First-principles data

We ran r2SCAN+U on Na7Mn2Cl9F2 [Immm] and found that its calculated bandgap is 3.1 eV.

We ran r2SCAN+U on Mn2TcF6 [P-31m] and found that its calculated bandgap is 2.1 eV.